Calculated properties

* CdAlSbS in Cc: the study of doping limits (r2SCAN+rVV10, against HSE06's band edges) VBM-referenced Fermi energy at the hole-doping limit 0.40 eV, n-type pinning energy below the CBM 0.41 eV
* monoclinic MgAg₂SiS₄ in Pc: the study of doping limits (r2SCAN, against HSE06's band edges) VBM-referenced Fermi energy at the hole-doping limit 0.50 eV, n-type pinning energy below the CBM 1.52 eV